Simulation summary

Compound & Space group & Case & Theory & Defect formation energy [eV] \\
\hline
Y8PSe4S3 & R-3m & neutral S vacancy, 32-atom cell, from the pure elements & r2SCAN meta-GGA & 4.86 \\